Computed values

LaRuIn intermetallic (#62) / r2SCAN / ΔEf -0.4 eV/atom
zinc vanadium oxide (Zn2VO4) (#74) / r2SCAN+U / minimum vanadium–oxygen bond distance d_min 1.87 Å / minimum zinc–oxygen bond distance d_min 1.96 Å
lanthanum gallium germanide (La6GaGe2) (#71) / r2SCAN / plasma energy ħω_p 1.52 eV / vF,rms 2.15 ×10⁵ m/s / bulk resistivity × electron mean free path 49.7 ×10⁻¹⁶ Ω m² / minimum unscreened plasma frequency 1.11 eV / ωp,max 1.90 eV / resistivity × MFP along the best axis 35.4 ×10⁻¹⁶ Ω m²
lead manganese aluminum sulfide (Pb2MnAlS5) (#36) / r2SCAN / Pb 6s electron count per atom (filled states) 1.9 / barycentre of the filled part of the Pb 6s band referenced to the valence band edge Ev -7.15 eV / Pb 6p electron count per atom (filled states) 1.5 / Mn 3d electron count per atom (filled states) 5.2 / barycentre of the filled part of the Mn 3d band referenced to the valence band edge Ev -3.16 eV / Al 3p electron count per atom (filled states) 1.6
Ba4OS3 (#25) / r2SCAN+rVV10 / Ba 5p electron count per atom (filled states) 6.0 / barycentre of the filled part of the Ba 5p band referenced to the valence band edge Ev -11.52 eV / O 2p electron count per atom (filled states) 5.4 / barycentre of the filled part of the O 2p band referenced to the valence band edge Ev -0.69 eV / S 3p electron count per atom (filled states) 5.5 / barycentre of the filled part of the S 3p band referenced to the valence band edge Ev -0.88 eV
barium indium aluminum telluride (Ba2InAlTe5) (#36) / r2SCAN+rVV10 / electron effective mass mn* (density of states) 2.1 m_0 / effective density of states in the conduction band at 300 K 7.8e+19 cm⁻³ / ΔE to next CB 0.06 eV / mh* 1.2 m_0 / mh* (DOS) 1.9 m_0 / 300 K effective density of valence-band states NV 6.4e+19 cm⁻³
potassium strontium hexanitrocuprate(II) (#69) / r2SCAN / bulk modulus B0 35 GPa
VBa2O3F (#59) / r2SCAN+U shifted to the HSE06 gap / direct optical absorption onset E_onset at 1 μm⁻¹ 2.90 eV / calculated absorption edge offset above Eg 0.27 eV / direct optical absorption onset E_onset at 10 μm⁻¹ 5.13 eV / linear absorption coefficient (direct transitions, 589 nm) 0.00 per μm / η_max of an ideal 0.5 μm thick solar cell (direct transitions only) 2.5 %
lead osmium oxide (Pb2OsO5) (#71) / HSE06 / maximum absolute site-projected moment within Os spheres 0.88 μB
Pt4Cu3Ga intermetallic (#123) / r2SCAN / CIE L* 82 / colour parameter a* 1 / CIELAB yellow-blue coordinate b* 7 / CIELAB chroma 8
cesium titanium vanadium bromide (CsTiVBr6) (#5) / HSE06 / calculated minimum direct energy gap 2.30 eV
Ag6Zn12Al intermetallic (#148) / r2SCAN / reflectance at a wavelength of 450 nm 75 % / reflectance at a wavelength of 550 nm 76 % / reflectance at a wavelength of 633 nm 77 % / reflectance at a wavelength of 650 nm 77 %
MgMoRh6 intermetallic (#123) / r2SCAN / reflectance at a wavelength of 450 nm 73 % / reflectance at a wavelength of 550 nm 72 % / reflectance at a wavelength of 633 nm 73 % / reflectance at a wavelength of 650 nm 73 %
gold rhodium telluride (AuRh2Te4) (#12) / r2SCAN / reflectance at a wavelength of 450 nm 49 % / reflectance at a wavelength of 550 nm 57 % / reflectance at a wavelength of 633 nm 55 % / reflectance at a wavelength of 650 nm 54 %
Al2Sc6CO (#225) / r2SCAN / volume-normalized absorption cross section of a small nanosphere in water (400–700 nm) 13 μm²/μm³ / volume-normalized absorption cross section of a small nanosphere in water (700–1350 nm) 3.3 μm²/μm³
K2Li2P2O7 (C2/c) / HSE06 / calculated electronic band gap 7.1 eV
strontium calcium bismuth selenide (Sr2Ca2Bi2Se) (#139) / r2SCAN+rVV10 / minimum calcium–selenium bond distance d_min 2.66 Å / minimum strontium–selenium bond distance d_min 3.09 Å / minimum strontium–bismuth bond distance d_min 3.36 Å
Ca5Au2Bi (I4/mcm) / r2SCAN / ΔEf -0.8 eV/atom
Co4PtGa5 intermetallic (#123) / r2SCAN / minimum cobalt–gallium bond distance d_min 2.46 Å / minimum platinum–gallium bond distance d_min 2.67 Å
SrPtZnSi2 (I-4m2) / r2SCAN (remark: metallic, and in good metals electrons carry most of the heat) / ratio of bulk to shear moduli (K/G) 1.82 / longitudinal sound velocity 4.89 km s⁻¹ / shear wave velocity 2.75 km s⁻¹ / Debye sound velocity vD 3.07 km s⁻¹ / Debye temperature θD 346 K / minimum phonon thermal conductivity 0.83 W/(m K)
Ca2NiGa3 intermetallic (#194) / r2SCAN / hyperbolic spectral bandwidth Δ(ħω) 0.00 eV / average interband ε₂ between 800 and 2500 nm 34
lanthanum silver silicide (LaAg3Si2) (#12) / r2SCAN / free-carrier plasma energy without interband screening 3.56 eV / smallest principal Drude plasma energy ħω_p 2.63 eV / lowest bulk plasmon energy 12.77 eV / opaque-surface solar absorptance α_sol 46 % / luminous transmittance of a 10 nm thick film 29 % / hyperbolic spectral bandwidth Δ(ħω) 0.00 eV
barium beryllium tin chloride (BaBe2SnCl8) (#148) / r2SCAN+rVV10 / main component Vzz of the EFG tensor at Ba -4.04 ×10²¹ V/m² / EFG asymmetry (Ba) 0.00 / unsigned quadrupole coupling constant (QCC) of Ba 23.0 MHz / Ba NQR frequency ν_NQR (highest line) 11.5 MHz / main component Vzz of the EFG tensor at Be -0.079 ×10²¹ V/m² / EFG asymmetry (Be) 0.00
Zn2NaBO4 (#121) / r2SCAN / main component Vzz of the EFG tensor at Na 1.74 ×10²¹ V/m² / EFG asymmetry (Na) 0.00 / unsigned quadrupole coupling constant (QCC) of Na 4.37 MHz / Na NQR frequency ν_NQR (highest line) 2.18 MHz / main component Vzz of the EFG tensor at Zn 5.63 ×10²¹ V/m² / EFG asymmetry (Zn) 0.00